Ga4SeTe5 [R-3m, No. 166] | rev-vdW-DF2 | formation enthalpy: -0.2 eV atom⁻¹
LiZn [P4/mmm, No. 123] | MS2 | formation enthalpy: -0.1 eV atom⁻¹
InAl5As6 [P3m1, No. 156] | PET-OMAD-S+D3(BJ) (machine-learned potential) | formation enthalpy: -0.3 eV atom⁻¹
Cd4Zn2S3Se3 [P3m1] | PET-OMAD-S+D3(BJ) (machine-learned potential) | formation enthalpy: -0.6 eV atom⁻¹
CrGaS2I2 [Pmm2, No. 25] | rev-vdW-DF2 | formation enthalpy: -0.7 eV atom⁻¹
MgCdZn2S4 [Pm] | PBE+SOC | formation enthalpy: -0.9 eV atom⁻¹
WMoSi2C4 [P3m1, No. 156] | PET-OMAD-S (machine-learned potential) | formation enthalpy: 0.2 eV atom⁻¹
MnPdAgIn [F-43m, No. 216] | MACE-MPA-0 (machine-learned potential) | formation enthalpy: -0.2 eV atom⁻¹
Hg4TeSe2S [P-42m] | PET-OMat-S+D3(BJ) (machine-learned potential) | formation enthalpy: -0.1 eV atom⁻¹
HfTaSi2 [Pmmm, No. 47] | MACE-MPA-0 (machine-learned potential) | formation enthalpy: -0.3 eV atom⁻¹
W3MoO12 [P4, No. 75] | r2SCAN+rVV10 | formation enthalpy: -2.3 eV atom⁻¹
W4S5Se3 [Cm, No. 8] | PBE+D3(BJ) | formation enthalpy: -0.8 eV atom⁻¹
RuNiZnSn [P4mm, No. 99] | PBEsol (remark: doubtful: it includes the strain energy of another functional's geometry) | formation enthalpy: -0.1 eV atom⁻¹
Li2CdSrH6 [P4/mmm, No. 123] | PET-OMat-S (machine-learned potential) | formation enthalpy: -0.1 eV atom⁻¹
Ba2TiReO6 [Fm-3m] | MACE-MPA-0 (machine-learned potential) | formation enthalpy: -2.7 eV atom⁻¹
KScZn2F8 [Cm] | PET-MAD-S 1.6 (machine-learned potential) | formation enthalpy: -3.2 eV atom⁻¹
Nb4VC5 [R-3m] | PBEsol | formation enthalpy: -0.6 eV atom⁻¹
Al2PAs [P3m1, No. 156] | PBE (remark: doubtful: it includes the strain energy of another functional's geometry) | formation enthalpy: -0.5 eV atom⁻¹
AlBNP [P3m1, No. 156] | LDA | formation enthalpy: -0.6 eV atom⁻¹
MoReS2Se2 [P-6m2, No. 187] | PBE (remark: doubtful: it includes the strain energy of another functional's geometry) | formation enthalpy: -0.5 eV atom⁻¹
Ti2NbN3 [C2/m, No. 12] | r2SCAN (remark: doubtful: it includes the strain energy of another functional's geometry) | formation enthalpy: -1.7 eV atom⁻¹
Ti2Pt2GeSi [Pmn21, No. 31] | PBE | formation enthalpy: -0.9 eV atom⁻¹
CuPt7 [Fm-3m, No. 225] | PBE (remark: doubtful: it includes the strain energy of another functional's geometry) | formation enthalpy: -0.1 eV atom⁻¹
SnPtS2Se2 [P3m1, No. 156] | optB88-vdW (remark: doubtful: it includes the strain energy of another functional's geometry) | formation enthalpy: -0.4 eV atom⁻¹